Relaxed structures from a DFT study of Mg on Si's site at the Si core of the Frank partial of vacancy type in SiC (P63mc)

They can include metastable forms and reference structures, such as a clean host or a free molecule. Learned potentials proposed many of the starting structures, and made any amorphous part.

The defect in the dipole's cell (C360MgSi359), relaxed in r2SCAN:
720
Lattice="15.9459 -19.0004 0.0069 16.0182 19.0004 0.1043 0 0 12.3107" pbc="T T T"
C 15.936 -9.068 0.031
Si 19.472 -8.435 0.05
C 21.248 -9.003 0.053
Si 24.789 -8.057 0.064
C 14.196 -6.483 0.051
C 19.476 -6.549 0.073
Si 15.984 -5.929 0.07
Si 21.233 -5.87 0.076
C 16.031 -4.058 0.107
C 21.243 -4.004 0.097
C 10.711 -3.705 0.071
Si 17.797 -3.439 0.112
Si 12.553 -3.338 0.106
C 8.99 2.867 0.118
Si 21.252 3.99 0.147
C 10.689 5.601 0.117
Si 7.114 5.745 0.066
C 16.013 5.925 0.124
C 21.276 5.852 0.106
Si 12.461 6.373 0.12
Si 17.773 6.569 0.116
C 7.124 7.647 0.065
C 12.469 8.246 0.097
C 17.77 8.46 0.091
Si 10.66 8.678 0.087
Si 15.993 9.074 0.091
C 10.66 10.551 0.066
C 17.876 -1.565 0.152
C 12.693 -1.512 0.19
Si 10.989 -0.873 0.248
Si 16.14 -0.936 0.163
Si 21.369 -0.917 0.153
C 16.129 0.928 0.195
Si 14.397 1.549 0.209
Si 19.547 1.549 0.225
C 14.297 3.407 0.164
C 19.495 3.42 0.158
Si 10.74 3.751 0.154
Si 16.038 4.054 0.154
C 11.047 0.914 0.295
C 21.281 0.915 0.309
Si 9.238 1.043 0.398
Si 6.328 0.248 1.222
C 4.489 -0.355 1.348
C 25.261 0.469 1.341
C 8 -3.322 1.4
C 2.634 -2.901 1.443
Si 4.455 -2.31 1.416
Si 0.773 0.324 1.42
C 16.781 -16.747 1.466
C 18.616 -14.198 1.519
C 13.234 -14.015 1.5
Si 15.031 -13.476 1.511
Si 20.401 -13.517 1.547
C 15.043 -11.559 1.542
C 9.729 -11.086 1.517
Si 13.286 -10.814 1.536
C 7.945 -8.382 1.499
Si 11.515 -8.143 1.538
C 6.166 -5.674 1.475
Si 7.97 -5.231 1.458
Si 24.248 -1.117 1.535
C 30.884 -0.302 1.527
Si 27.197 0.605 1.453
C 6.346 2.286 1.475
Si 2.655 2.881 1.468
C 20.399 -11.591 1.574
Si 18.606 -10.993 1.562
C 18.597 -9.096 1.583
C 13.266 -8.922 1.555
C 23.918 -8.762 1.605
Si 16.83 -8.454 1.578
Si 22.114 -8.312 1.598
C 16.842 -6.566 1.606
C 22.107 -6.448 1.614
C 11.521 -6.26 1.557
Si 18.61 -5.937 1.616
Si 13.342 -5.831 1.593
Si 23.855 -5.72 1.601
C 18.643 -4.065 1.645
C 13.399 -3.98 1.641
C 23.801 -3.905 1.617
Si 20.396 -3.407 1.645
Si 9.815 -3.02 1.613
Si 25.473 -3.026 1.575
C 27.356 2.58 1.576
Si 29.186 3.049 1.571
Si 8.034 3.312 1.63
Si 23.88 3.804 1.576
C 8.027 5.213 1.618
C 23.932 5.653 1.588
Si 25.752 6.016 1.601
Si 9.778 6.096 1.647
Si 20.417 6.508 1.643
C 9.795 7.974 1.629
Si 7.979 8.368 1.608
C 15.126 8.415 1.635
C 20.418 8.391 1.621
Si 23.993 8.727 1.607
Si 13.331 8.936 1.631
Si 18.656 9.075 1.625
C 13.323 10.828 1.609
C 18.643 10.974 1.606
Si 11.512 11.29 1.604
Si 22.201 11.414 1.601
Si 16.858 11.629 1.604
C 11.499 13.189 1.593
C 16.845 13.551 1.583
Si 13.226 14.069 1.589
Si 18.637 14.172 1.575
Si 14.979 16.743 1.556
Si 15.186 -3.418 1.652
C 29.221 -3.03 1.705
C 15.28 -1.554 1.7
C 20.494 -1.546 1.686
Si 13.557 -0.916 1.727
Si 18.738 -0.939 1.696
Si 16.965 1.56 1.734
C 11.682 3.318 1.706
C 16.898 3.436 1.697
C 22.094 3.362 1.691
Si 13.416 3.989 1.698
Si 18.646 4.054 1.692
C 13.373 5.836 1.664
C 18.642 5.929 1.658
Si 15.129 6.533 1.659
C 9.938 -1.183 1.818
C 13.572 0.924 1.758
C 18.7 0.926 1.754
Si 11.838 1.508 1.809
Si 22.174 1.514 1.887
C 8.766 -0.102 2.062
C 7.304 -0.57 2.575
Si 24.482 1.278 2.827
Si 7.178 -2.523 2.893
Si 3.553 0.31 2.918
C 14.037 -16.684 3
Si 15.866 -16.095 3.01
C 15.911 -14.167 3.045
Si 12.38 -13.285 3.043
Si 8.848 -7.849 3.038
C 8.835 -5.948 3.015
Si 5.312 -4.952 3.006
C 5.348 -3.002 2.965
C 1.717 -0.323 2.951
C 28.058 -0.256 3.022
C 3.583 2.239 2.998
Si 5.394 2.913 3.024
Si 17.708 -13.553 3.061
C 17.715 -11.635 3.093
C 12.383 -11.372 3.07
Si 15.941 -10.964 3.087
Si 21.262 -10.887 3.123
Si 10.636 -10.562 3.06
C 15.935 -9.069 3.11
C 21.249 -9.002 3.132
C 10.601 -8.67 3.07
Si 14.179 -8.362 3.101
Si 19.471 -8.435 3.128
Si 24.797 -8.047 3.141
C 14.196 -6.484 3.129
C 24.796 -6.179 3.14
Si 15.983 -5.929 3.148
Si 10.663 -5.573 3.096
Si 26.524 -5.279 3.13
C 10.711 -3.705 3.148
C 26.484 -3.354 3.124
Si 22.977 -3.321 3.144
Si 28.151 -2.348 3.086
C 23.158 -1.423 3.11
Si 29.952 0.355 3.061
C 24.698 3.1 3.095
Si 26.541 3.351 3.113
C 5.381 4.869 3.079
C 26.597 5.27 3.139
Si 7.114 5.745 3.144
Si 23.074 6.332 3.138
C 7.124 7.647 3.144
C 23.076 8.208 3.145
C 10.661 10.552 3.145
C 21.304 10.847 3.143
C 15.98 10.971 3.148
Si 14.179 11.538 3.147
Si 19.538 11.584 3.141
C 14.159 13.462 3.136
C 19.531 13.506 3.118
Si 15.93 14.182 3.12
C 15.93 16.115 3.105
Si 17.735 16.749 3.087
C 19.476 -6.549 3.153
Si 21.232 -5.868 3.155
C 16.03 -4.058 3.185
C 21.238 -4.003 3.182
Si 17.796 -3.438 3.191
Si 12.553 -3.338 3.183
C 17.876 -1.565 3.23
Si 16.139 -0.936 3.241
Si 21.366 -0.915 3.23
C 8.991 2.867 3.196
C 14.297 3.407 3.241
C 19.495 3.421 3.235
Si 10.74 3.751 3.232
Si 21.252 3.99 3.225
Si 16.038 4.055 3.232
C 10.689 5.601 3.195
C 16.012 5.926 3.202
C 21.276 5.852 3.184
Si 12.461 6.373 3.198
Si 17.774 6.568 3.194
C 12.468 8.246 3.175
C 17.771 8.459 3.169
Si 10.659 8.677 3.165
Si 21.321 8.956 3.155
Si 15.994 9.072 3.169
C 12.693 -1.511 3.268
Si 10.989 -0.873 3.326
C 16.129 0.928 3.273
Si 14.397 1.55 3.287
Si 19.545 1.55 3.303
C 11.047 0.914 3.372
C 21.279 0.916 3.385
Si 9.239 1.043 3.476
Si 6.328 0.248 4.3
C 4.49 -0.356 4.425
C 25.257 0.462 4.421
C 16.778 -16.751 4.544
Si 7.971 -5.231 4.536
C 8.001 -3.322 4.477
C 2.638 -2.902 4.523
Si 4.458 -2.31 4.495
Si 0.78 0.323 4.499
Si 27.185 0.533 4.544
Si 2.654 2.88 4.545
C 18.614 -14.2 4.596
C 13.23 -14.03 4.576
Si 15.027 -13.484 4.589
Si 20.4 -13.518 4.624
C 15.04 -11.565 4.62
C 9.728 -11.088 4.596
Si 18.605 -10.995 4.64
Si 13.285 -10.816 4.614
C 13.266 -8.923 4.633
C 7.945 -8.383 4.577
Si 11.515 -8.143 4.616
C 11.521 -6.26 4.635
C 6.167 -5.674 4.552
Si 24.231 -1.107 4.614
C 30.89 -0.306 4.61
C 6.346 2.286 4.553
C 27.362 2.531 4.636
Si 29.183 3.03 4.648
Si 14.973 16.752 4.627
C 20.398 -11.591 4.652
C 18.596 -9.097 4.66
C 23.922 -8.754 4.68
Si 16.829 -8.455 4.656
Si 22.117 -8.308 4.675
C 16.842 -6.566 4.684
C 22.115 -6.442 4.69
Si 18.609 -5.937 4.694
Si 13.342 -5.831 4.67
Si 23.866 -5.714 4.678
C 18.641 -4.064 4.725
C 13.398 -3.98 4.718
C 23.838 -3.895 4.679
Si 15.185 -3.418 4.729
Si 20.392 -3.405 4.725
Si 9.816 -3.02 4.691
Si 25.496 -2.985 4.666
C 29.113 -2.942 4.653
Si 8.034 3.312 4.708
Si 23.879 3.803 4.653
C 8.027 5.213 4.696
C 23.931 5.652 4.666
C 13.373 5.836 4.741
C 18.642 5.929 4.736
Si 25.752 6.014 4.679
Si 9.777 6.097 4.725
Si 15.129 6.533 4.737
Si 20.416 6.508 4.721
C 9.795 7.975 4.707
Si 7.98 8.372 4.684
C 15.124 8.417 4.713
C 20.418 8.391 4.699
Si 23.993 8.726 4.685
Si 13.329 8.936 4.71
Si 18.656 9.075 4.703
C 13.319 10.829 4.689
C 18.644 10.973 4.684
Si 11.51 11.292 4.68
Si 22.202 11.414 4.679
Si 16.859 11.629 4.682
C 11.496 13.204 4.669
C 16.847 13.551 4.662
Si 13.219 14.076 4.657
Si 18.64 14.171 4.653
C 15.28 -1.554 4.778
C 20.493 -1.544 4.764
Si 13.557 -0.916 4.805
Si 18.737 -0.938 4.774
C 13.572 0.925 4.836
C 18.699 0.927 4.832
Si 16.965 1.561 4.812
C 11.682 3.318 4.783
C 16.898 3.436 4.775
C 22.093 3.361 4.769
Si 13.416 3.989 4.775
Si 18.646 4.054 4.77
C 9.938 -1.183 4.895
Si 11.838 1.508 4.886
Si 22.173 1.514 4.963
C 8.766 -0.102 5.139
C 7.304 -0.57 5.653
Si 24.482 1.276 5.909
C 5.351 -3.002 6.042
Si 7.18 -2.523 5.971
C 1.717 -0.324 6.03
Si 3.554 0.309 5.996
C 14.037 -16.689 6.079
Si 15.866 -16.097 6.089
C 15.91 -14.17 6.123
Si 17.707 -13.554 6.139
Si 12.379 -13.291 6.12
C 12.382 -11.376 6.147
Si 10.636 -10.562 6.136
C 10.602 -8.669 6.148
Si 8.848 -7.849 6.116
C 8.835 -5.948 6.093
Si 5.313 -4.952 6.083
C 28.056 -0.267 6.113
Si 29.956 0.354 6.147
C 3.582 2.238 6.075
Si 5.394 2.913 6.102
C 17.714 -11.636 6.171
Si 15.94 -10.966 6.164
Si 21.262 -10.886 6.199
C 15.934 -9.071 6.187
C 21.25 -9 6.208
Si 14.179 -8.362 6.179
Si 19.472 -8.435 6.205
Si 24.798 -8.044 6.22
C 14.196 -6.484 6.206
C 19.479 -6.548 6.229
C 24.799 -6.175 6.218
Si 15.982 -5.928 6.225
Si 21.236 -5.867 6.232
Si 10.663 -5.573 6.173
Si 26.523 -5.272 6.214
C 10.711 -3.705 6.226
Si 22.992 -3.319 6.216
C 26.489 -3.342 6.208
Si 28.149 -2.333 6.178
C 23.159 -1.422 6.19
C 24.698 3.097 6.171
Si 26.543 3.33 6.185
C 5.38 4.869 6.156
C 26.598 5.257 6.211
Si 7.114 5.746 6.221
Si 23.073 6.332 6.215
C 7.124 7.649 6.22
C 23.075 8.208 6.222
C 17.769 8.461 6.246
Si 10.659 8.678 6.243
Si 21.321 8.956 6.233
Si 15.992 9.075 6.247
C 10.662 10.556 6.222
C 21.305 10.847 6.22
C 15.976 10.976 6.225
Si 14.174 11.546 6.221
Si 19.539 11.584 6.218
C 14.15 13.486 6.202
C 19.533 13.505 6.196
Si 15.929 14.184 6.195
C 15.907 16.115 6.172
Si 17.728 16.748 6.16
C 16.028 -4.058 6.263
C 21.25 -4.001 6.252
Si 17.793 -3.438 6.268
Si 12.552 -3.338 6.261
C 17.875 -1.565 6.308
C 12.693 -1.511 6.345
Si 16.139 -0.936 6.319
Si 21.365 -0.915 6.309
C 8.991 2.866 6.273
C 14.297 3.407 6.319
C 19.494 3.421 6.313
Si 10.74 3.751 6.31
Si 21.251 3.99 6.303
Si 16.038 4.055 6.31
C 10.689 5.601 6.272
C 16.012 5.926 6.28
C 21.275 5.852 6.261
Si 12.461 6.373 6.275
Si 17.773 6.569 6.271
C 12.467 8.246 6.253
Si 10.989 -0.873 6.403
C 16.129 0.929 6.351
Si 14.397 1.55 6.365
Si 19.546 1.55 6.38
C 11.047 0.914 6.45
C 21.281 0.916 6.463
Si 9.239 1.043 6.553
Si 6.328 0.248 7.377
C 4.49 -0.355 7.503
C 25.259 0.462 7.501
C 16.779 -16.751 7.623
C 6.167 -5.674 7.63
Si 7.971 -5.231 7.614
C 8.001 -3.322 7.556
C 2.638 -2.901 7.593
Si 4.458 -2.31 7.569
Si 0.781 0.324 7.58
Si 27.187 0.535 7.637
C 6.347 2.286 7.63
Si 2.655 2.88 7.623
C 18.614 -14.199 7.674
C 13.23 -14.029 7.654
Si 15.028 -13.484 7.667
Si 20.4 -13.517 7.701
C 15.04 -11.564 7.697
C 20.398 -11.591 7.729
C 9.728 -11.086 7.67
Si 18.605 -10.995 7.716
Si 13.285 -10.816 7.69
C 18.596 -9.097 7.736
C 13.266 -8.923 7.709
Si 16.829 -8.455 7.732
C 7.945 -8.382 7.654
Si 11.515 -8.143 7.693
C 11.521 -6.26 7.712
Si 13.341 -5.831 7.748
C 29.113 -2.94 7.712
Si 24.233 -1.106 7.698
C 30.891 -0.305 7.69
C 27.362 2.533 7.713
Si 29.183 3.031 7.729
Si 23.878 3.804 7.73
C 23.931 5.653 7.741
C 11.496 13.206 7.746
C 16.847 13.551 7.735
Si 13.219 14.079 7.74
Si 18.64 14.171 7.729
Si 14.974 16.753 7.71
C 23.922 -8.754 7.757
Si 22.117 -8.308 7.752
C 16.842 -6.566 7.76
C 22.115 -6.441 7.767
Si 18.609 -5.937 7.77
Si 23.866 -5.714 7.759
C 18.641 -4.064 7.798
C 13.398 -3.98 7.796
C 23.84 -3.895 7.754
Si 15.185 -3.418 7.807
Si 20.393 -3.405 7.797
Si 9.816 -3.02 7.769
Si 25.498 -2.984 7.757
C 20.494 -1.544 7.842
Si 8.034 3.312 7.785
C 22.093 3.362 7.846
Si 18.646 4.054 7.847
C 8.027 5.213 7.773
C 13.373 5.836 7.819
C 18.642 5.929 7.814
Si 25.751 6.016 7.751
Si 9.777 6.097 7.802
Si 15.129 6.534 7.814
Si 20.416 6.508 7.798
C 9.795 7.975 7.784
Si 7.98 8.372 7.761
C 15.124 8.417 7.79
C 20.418 8.391 7.776
Si 23.993 8.727 7.762
Si 13.329 8.936 7.787
Si 18.656 9.075 7.78
C 13.319 10.83 7.762
C 18.643 10.974 7.761
Si 11.51 11.293 7.759
Si 22.202 11.414 7.756
Si 16.859 11.629 7.759
C 15.28 -1.554 7.856
Si 13.557 -0.916 7.883
Si 18.738 -0.938 7.852
C 13.572 0.925 7.913
C 18.7 0.927 7.909
Si 16.966 1.561 7.889
C 11.682 3.318 7.861
C 16.898 3.436 7.852
Si 13.416 3.989 7.853
C 9.938 -1.183 7.973
Si 11.838 1.508 7.964
Si 22.175 1.515 8.042
C 8.766 -0.102 8.217
C 7.304 -0.57 8.731
Si 7.179 -2.523 9.049
Si 24.487 1.28 8.99
C 5.348 -3.002 9.12
C 1.719 -0.322 9.109
Si 3.553 0.31 9.075
C 14.038 -16.682 9.159
Si 15.867 -16.094 9.169
C 15.912 -14.166 9.201
Si 17.708 -13.552 9.217
Si 12.38 -13.284 9.196
C 17.716 -11.634 9.248
C 12.383 -11.37 9.224
Si 15.941 -10.964 9.241
Si 10.636 -10.562 9.213
C 10.601 -8.669 9.225
Si 8.848 -7.849 9.194
C 8.835 -5.948 9.171
Si 5.312 -4.951 9.161
C 28.059 -0.251 9.201
Si 29.954 0.357 9.231
C 3.584 2.239 9.153
Si 5.394 2.913 9.179
C 24.698 3.104 9.246
C 5.381 4.869 9.233
C 15.932 16.116 9.238
Si 17.736 16.749 9.233
Si 21.262 -10.887 9.276
C 15.935 -9.069 9.263
C 21.249 -9.002 9.284
Si 14.179 -8.362 9.256
Si 19.472 -8.435 9.281
Si 24.797 -8.046 9.298
C 14.196 -6.484 9.284
C 19.477 -6.548 9.305
C 24.797 -6.178 9.296
Si 15.983 -5.929 9.302
Si 21.232 -5.868 9.308
Si 10.663 -5.573 9.251
Si 26.525 -5.277 9.299
C 16.03 -4.058 9.34
C 21.24 -4.002 9.323
C 10.711 -3.705 9.304
Si 17.796 -3.438 9.345
C 26.487 -3.351 9.294
Si 12.552 -3.338 9.339
Si 22.98 -3.321 9.289
Si 28.157 -2.343 9.272
C 23.161 -1.423 9.269
Si 26.541 3.357 9.256
C 26.597 5.274 9.281
C 10.689 5.602 9.349
Si 7.114 5.746 9.298
C 21.276 5.853 9.339
Si 23.074 6.333 9.293
Si 17.773 6.568 9.349
C 7.124 7.647 9.296
C 12.468 8.247 9.331
C 23.076 8.209 9.299
C 17.771 8.459 9.324
Si 10.659 8.678 9.32
Si 21.321 8.956 9.31
Si 15.994 9.073 9.325
C 10.662 10.553 9.299
C 21.304 10.847 9.298
C 15.979 10.972 9.302
Si 14.178 11.541 9.295
Si 19.538 11.584 9.296
C 14.158 13.466 9.269
C 19.531 13.506 9.273
Si 15.93 14.184 9.27
C 17.876 -1.565 9.386
C 12.693 -1.511 9.423
Si 16.139 -0.936 9.397
Si 21.368 -0.915 9.388
C 16.129 0.928 9.428
Si 14.397 1.55 9.442
C 8.991 2.867 9.351
C 14.297 3.407 9.397
C 19.495 3.421 9.391
Si 10.74 3.751 9.387
Si 21.252 3.99 9.381
Si 16.038 4.055 9.387
C 16.012 5.926 9.357
Si 12.461 6.374 9.353
Si 10.989 -0.873 9.481
C 11.047 0.914 9.528
C 21.282 0.916 9.542
Si 19.547 1.55 9.458
Si 9.238 1.043 9.631
Si 6.328 0.248 10.455
C 8 -3.322 10.633
Si 4.455 -2.309 10.649
C 4.49 -0.355 10.581
C 25.265 0.471 10.577
C 16.782 -16.747 10.701
C 13.234 -14.013 10.73
Si 15.032 -13.475 10.745
C 9.729 -11.086 10.749
C 7.945 -8.382 10.732
C 6.166 -5.674 10.708
Si 7.97 -5.231 10.691
C 29.221 -3.017 10.67
C 2.634 -2.901 10.674
Si 0.775 0.325 10.658
Si 27.202 0.611 10.721
C 6.346 2.286 10.708
Si 2.655 2.882 10.701
C 18.616 -14.197 10.751
Si 20.401 -13.517 10.779
C 15.043 -11.558 10.775
C 20.4 -11.591 10.806
Si 18.606 -10.993 10.794
Si 13.286 -10.814 10.768
C 18.597 -9.096 10.814
C 13.266 -8.921 10.787
C 23.919 -8.761 10.832
Si 16.83 -8.454 10.81
Si 22.115 -8.311 10.829
Si 11.515 -8.143 10.771
C 16.843 -6.566 10.838
C 22.107 -6.447 10.843
C 11.521 -6.26 10.79
Si 18.61 -5.937 10.848
Si 13.342 -5.831 10.825
Si 23.857 -5.719 10.837
C 23.805 -3.904 10.817
Si 9.815 -3.02 10.847
Si 24.252 -1.116 10.775
C 30.889 -0.3 10.771
C 27.357 2.589 10.771
Si 29.186 3.052 10.806
Si 23.88 3.805 10.809
C 23.932 5.654 10.819
Si 25.752 6.017 10.83
Si 7.979 8.368 10.837
Si 23.993 8.727 10.84
C 13.322 10.829 10.841
C 18.643 10.974 10.839
Si 11.512 11.292 10.835
Si 22.201 11.414 10.834
Si 16.858 11.629 10.836
C 11.499 13.193 10.824
C 16.845 13.551 10.814
Si 13.225 14.08 10.811
Si 18.637 14.172 10.807
Si 14.981 16.745 10.778
C 18.643 -4.065 10.877
C 13.399 -3.98 10.873
Si 15.186 -3.418 10.885
Si 20.396 -3.407 10.876
Si 25.479 -3.023 10.852
C 15.28 -1.554 10.933
C 20.494 -1.545 10.919
Si 18.739 -0.939 10.929
Si 8.034 3.312 10.863
C 11.682 3.318 10.939
C 16.899 3.436 10.93
C 22.094 3.362 10.923
Si 13.416 3.989 10.931
Si 18.646 4.054 10.925
C 8.027 5.214 10.85
C 13.373 5.836 10.897
C 18.642 5.929 10.892
Si 9.778 6.096 10.88
Si 15.129 6.533 10.892
Si 20.417 6.508 10.876
C 9.795 7.974 10.862
C 15.125 8.416 10.868
C 20.418 8.391 10.854
Si 13.331 8.937 10.865
Si 18.656 9.075 10.858
Si 13.557 -0.916 10.96
C 13.572 0.924 10.991
C 18.7 0.926 10.987
Si 11.838 1.508 11.042
Si 16.966 1.56 10.967
C 9.938 -1.183 11.051
Si 22.176 1.515 11.121
C 8.766 -0.102 11.295
C 7.303 -0.57 11.808
Si 7.178 -2.523 12.126
Si 24.483 1.279 12.063
C 14.061 -16.644 12.234
Si 15.873 -16.076 12.244
C 8.835 -5.948 12.249
Si 5.311 -4.951 12.239
C 5.348 -3.002 12.198
C 1.716 -0.324 12.186
Si 3.552 0.309 12.152
C 3.583 2.239 12.231
C 15.92 -14.153 12.279
Si 17.712 -13.546 12.294
Si 12.381 -13.282 12.275
C 17.719 -11.63 12.326
C 12.383 -11.369 12.303
Si 15.943 -10.962 12.32
Si 10.636 -10.561 12.292
C 10.601 -8.669 12.303
Si 14.179 -8.361 12.334
Si 8.848 -7.849 12.271
Si 10.663 -5.573 12.329
Mg 28.054 -2.185 12.334
C 23.16 -1.425 12.344
C 28.075 0.004 12.255
Si 29.931 0.405 12.297
Si 5.394 2.913 12.257
C 24.699 3.103 12.326
Si 26.543 3.355 12.34
C 5.381 4.869 12.311
C 15.917 16.112 12.327
Si 17.727 16.748 12.315
Si 21.262 -10.887 12.355
C 24.778 -6.205 12.374
Si 26.495 -5.296 12.371
C 26.353 -3.477 12.371
Si 22.986 -3.325 12.371
C 26.598 5.273 12.366
Si 23.075 6.333 12.371
C 23.076 8.209 12.377
Si 21.321 8.956 12.388
C 21.304 10.847 12.375
C 15.978 10.974 12.38
Si 14.176 11.545 12.376
Si 19.538 11.584 12.374
C 14.155 13.477 12.356
C 19.53 13.506 12.351
Si 15.927 14.183 12.35
